compound & case & method & remark & result \\
\hline
cleavage reaction H$_2$O$_2$(a) → 2 OH(a) on the CO-covered Ir(111) facet (7.8 CO per square nanometre) & slab area 1.03 × 10⁻¹⁴ cm² per cell & harmonic transition-state theory on optB88-vdW//rev-vdW-DF2 & the same calculation in rev-vdW-DF2 missed its lab check on clean surfaces' barriers; the layer rearranges into a higher form than its reference, and a lower one may exist & 200 °C forward rate constant, log10(k/s⁻¹) 12.0; 300 °C forward rate constant, log10(k/s⁻¹) 12.2; 400 °C forward rate constant, log10(k/s⁻¹) 12.2; base-10 logarithm of the per-site reverse rate constant in s⁻¹ at 300 °C and unit coverages -6.7 \\
reaction Rh(acac)(cod)* + O* → Rh(cyclo[CH2CH2CHCHCH2CHCHCH])(acac)* + OH* on Rh(211) precovered with 7.9 O per nm² & 1.78 nm² cell, acac: acetylacetonate, cod: 1,5-cyclooctadiene & harmonic transition-state theory on rev-vdW-DF2 & this method missed its lab check on clean surfaces' barriers; the surface itself rearranges; the layer rearranges into a higher form than its reference, and a lower one may exist; may be too fast, as any rise to the separated fragments isn't counted & log10(k$_f$/s⁻¹) at 200 °C, per site at unit coverages -4.3; log10(k$_f$/s⁻¹) at 300 °C, per site at unit coverages -1.2; log10(k$_f$/s⁻¹) at 400 °C, per site at unit coverages 1.0 \\
the reaction NH3* → NH2* + H* on Ru(10-15) precovered with 1.8 PhEt per nm² & 1.69 nm² cell, PhEt: ethylbenzene & harmonic transition-state theory on r2SCAN+rVV10//rev-vdW-DF2 & the same calculation in rev-vdW-DF2 missed its lab check on clean surfaces' barriers & 200 °C forward rate constant, log10(k/s⁻¹) 4.0; 300 °C forward rate constant, log10(k/s⁻¹) 5.6; 400 °C forward rate constant, log10(k/s⁻¹) 6.8; base-10 logarithm of the per-site reverse rate constant in s⁻¹ at 300 °C and unit coverages -2.5 \\